First-principles data

According to rev-vdW-DF2//r2SCAN+rVV10, N2 adsorption on Si(100)-2×1 with a single Cl on each atom of every dimer (associative (non-dissociative) adsorption at 0.85 nm⁻²) (remark: not checked against measurements) has an adsorption energy (negative if bound) of -0.08 eV.